Computed values

With DFT-HSE06, we obtain for C20H28S4 (P-1) a calculated band gap of 2.23 eV.

With DFT-HSE06, we obtain for C14H23NOSi (P-1) a calculated band gap of 6.49 eV.

Calculations on HfTaSe (P4/nmm) with r²SCAN+rVV10 yield a calculated band gap of 0.00 eV.

Calculations on HfGeF6 (Fm-3m) with DFT-HSE06 yield a calculated band gap of 6.22 eV.

Calculations on Sr6N3H2I (P-3m1) with DFT-HSE06 yield a calculated band gap of 2.82 eV.

Calculations on NbGe (P2_12_12_1) with DFT-r2SCAN yield a calculated band gap of 0.00 eV.

With DFT-HSE06, we obtain for La2Ni4Sb3As (P-4m2) a calculated band gap of 0.00 eV.

Calculations on Ca2Sn3O8 (C2/m) with GW (G0W0 from r²SCAN) yield a calculated band gap of 4.98 eV.

With DFT-HSE06, we obtain for ZnGeN2 (P2_1/c) a calculated band gap of 3.03 eV. As measured, ZnGeN2 (Pna21) has a band gap of 3.3 eV (approximate value).

With DFT-r2SCAN, we obtain for Ba2Ga5Sn3 (P-4m2) a calculated band gap of 0.00 eV.

With r²SCAN+rVV10, we obtain for KZnP (P-6m2) a calculated band gap of 1.16 eV.

Calculations on CsWF6 (C2/c) with DFT-HSE06 yield a calculated band gap of 2.14 eV.